Co4Ni3Cu3 (P3m1); HSE06 (remark: doubtful: the run may have ended in a false, metastable or unconverged electronic or spin state); N(E) within ~0.4 eV of E_F 0.401 states/eV per atom; spin polarization around the Fermi energy -45.61 %; highest spin moment of any atom 2.146 μB
SrCa₃Zn₂ (P4mm); HSE06; N(E) within ~0.2 eV of E_F 0.685 states/eV per atom
Zr3S (P1), neutral Ar interstitial, 32-atom cell, S-rich; PBEsol; formation enthalpy 6.51 eV
W₃IrPtAl₃ (P3); PET-OMAD-S (machine-learned potential); formation enthalpy -0.16 eV per atom
TaRhNi4 (F-43m), neutral Ta vacancy, 24-atom cell, from the pure elements; PBEsol; formation enthalpy 5.56 eV
Ta₆Al₇ (R-3m); PBEsol; formation enthalpy -0.24 eV per atom
Mg₃PdAl₃Ge₂ (P-62m); PBEsol; volume 17.5 Å³ per atom
ScInN₂ (P1), hafnium-for-scandium substitution (HfSc) (site 3 of 3), on 1 of 6 sublattice sites; r2SCAN; cell parameter a 3.568 Å; cell parameter along the b axis 5.537 Å; c-axis lattice parameter 9.406 Å; average bond length at the dopant site (4 nearest neighbors) 2.060 Å; volume change per atom 1.279 %
Ti2Ru (Cmcm), (010) surface, 6.6 Å film; PBEsol; surface energy σ 2.62 J/m2
FeCoSi (P-62m), Ni substituting for Co, 1 in 9; r²SCAN+rVV10; N(E) within ~0.4 eV of E_F 0.508 states/eV per atom; spin polarization around the Fermi energy -59.98 %; net spin magnetization integrated over the cell 27.12 μB; highest spin moment of any atom 2.614 μB
Ba₂In (010) surface (Pnma), slab thickness = 11.7 Å; r2SCAN; N(E) within ~0.2 eV of E_F 0.863 states/eV per atom
scheelite-type ZrGeO₄, calcium-for-zirconium substitution (CaZr), on 1 of 4 sublattice sites; LDA; net spin magnetization integrated over the cell 2 μB; highest spin moment of any atom 0.232 μB
CaNb11Au4 (Cc), far pair; PBEsol; N(E) within ~0.4 eV of E_F 1.002 states/eV per atom; pair interaction energy (negative = attractive) -0.032 eV
TiSnPt2Se8 (P3m1), neutral Se vacancy (site 1 of 8), 36-atom cell, from the pure elements; HSE06+D3(BJ) (remark: doubtful: it includes the strain energy of another functional's geometry); formation enthalpy 2.83 eV
Si4AsN3O2 (P1); HSE06; mean bond length at the As site for 3-fold coordination 2.240 Å
Ra₂PbTeO₆ (110) surface (Fm-3m), slab thickness = 9.2 Å; HISS; computed E_gap 2.26 eV
Ge2SnF8 (C2/m), sheet, 2 layers; rVV10; m_h* (harmonic average over directions) 2.097 m_0
Ba₂SrSnO (P4/mmm); PBEsol; compression modulus 43 GPa
Li₂ZnGeO₄ (110) surface (Pmn2₁), slab thickness = 8.2 Å; PBEsol; IP 6.12 eV
β-TcCl₃, two-dimensional structure, thickness of 2 layers; HSE06+D3(BJ) (remark: doubtful); electron affinity χ 5.60 eV
RuIrCo3 (Imm2), (010) surface, 3.5 Å film; BEEF-vdW; work function 4.96 eV
TiRhCoZn (110) surface (F-43m), slab thickness = 10.4 Å; r2SCAN; mean NN distance 2.473 Å; geometric slab thickness excluding atomic radii 8.800 Å; minimum interatomic distance 2.389 Å
PdNi₂Al₃ (101) surface (P4/mmm), slab thickness = 11.1 Å; HSE06; computed E_gap 0.00 eV
LaYAl₂ (110) surface (P4/mmm), slab thickness = 5.2 Å; HSE06; N(E) within ~0.2 eV of E_F 0.613 states/eV per atom
Cd₂SnGeAs₄ (100) surface (I-4), slab thickness = 15.1 Å; HSE06; computed minimum direct band gap 1.124 eV
TiS (I41md); PBEsol0 (remark: doubtful); computed largest spacing between adjacent energy levels near the Fermi level 0.639 eV; computed energy separation between the highest filled and lowest empty states 0.639 eV
EuGa₂Al₂ (I4/mmm); PET-OMat-S (machine-learned potential); volume 20.4 Å³ per atom
Cu₅ZnO₈ (F-43m); HSE12; highest spin moment of any atom 1.036 μB
AgCuSb (100) surface (P4/nmm), slab thickness = 12.5 Å; r²SCAN+SOC; N(E) within ~0.2 eV of E_F 0.335 states/eV per atom
BaScSi (101) surface (P4/nmm), slab thickness = 8.0 Å; r2SCAN; N(E) within ~0.2 eV of E_F 0.906 states/eV per atom
SrCaInN (Cmcm); r2SCAN; N(E) within ~0.2 eV of E_F 0.298 states/eV per atom
Ag₂In₂STe₂Se (C2); HSE06; mean bond length at the Te site for 4-fold coordination 2.790 Å; mean bond length at the Se site for 4-fold coordination 2.682 Å